First-principles data

With DFT-PBE, we obtain for LiBiZr2O6 (P4/mmm) (on the lattice of LiBiGe2O6) a nearest-neighbor distance averaged over all atoms of 2.039 Å and a mean distance d_avg of the 6 nearest atoms from the Zr site of 1.917 Å.
Calculations on HfTiSi2O8 (I-4m2) (+2.4% biaxial strain in the (001) plane, other dimensions held) with HSEsol yield a calculated E_g^dir of 3.905 eV.